DFT results

Formula	Symmetry	Theory	Volumetric mass density [g cm⁻³]	Formation energy with respect to competing phases [meV/atom]	Cohesion energy [eV per atom]
Cu2Ga2Te3Se	C2	r2SCAN+rVV10	5.93	12	3.44
tetragonal KAg<sub>2</sub>AsO<sub>4</sub>	#121	r²SCAN	5.35	-12	3.75